{"formula": "amorphous mixed oxide of indium, gallium and zinc in the atomic proportions 1:2:1", "case": "In atom (bonded to 5 O and 1 H; to 6 O without the defect; 1.99 Å from the defect) at an O vacancy holding two H (charge +2; as one H on metal and a hydroxyl; the missing O was bonded to 2 In, 1 Ga and 1 Zn; nearest metals Zn at 2.0 Å, In at 2.2 Å, In at 2.3 Å, Ga at 2.5 Å and In at 3.4 Å)", "xc": "DFT (r2SCAN)", "remark": "not checked against measurements; a learned potential made the glass; without the cell's charged background, about 0.2 eV higher per unit of positive charge; with the core hole its sign may differ", "initial-state In 1s core-level shift (CLS) from the mean In binding energy in the defect-free film [eV]": 0.08, "defect-induced initial-state shift in the In 1s binding energy of the same atom [eV]": 0.36}
{"formula": "Si2ON2", "sg": "Cmc21", "case": "B on O's site", "xc": "DD-RSH-CAM", "shortest B–O bond length, q = +5 [Å]": 1.38, "magnitude of the B displacement from its lattice site for defect charge +5 [Å]": 3.23}